{"compound": "Mg2AgAu", "space_group": "P4/mmm", "method": "PET-MAD-S 1.6 (machine-learned potential)", "remark": "doubtful: the cell and its end members may not have kept one structure", "energy of mixing ΔE_mix (reference states: MgAu and MgAg, both in space group Pm-3m) [meV per atom]": -20.60}